First-principles data

Q: What does HSE06 hybrid DFT give for N on O's site with added F near the interface of amorphous SiO2 on amorphous InGaZnO4 (6.5 Å into the amorphous InGaZnO4 from interface 1) (remark: one site in one model; one charge is only metastable; includes a wider rearrangement of the stack; an unsure charge correction; this method missed its lab check)?
A: The Fermi level above the amorphous InGaZnO4 VBM at which charge states +5 and +4 have equal formation energy is -1.30 eV.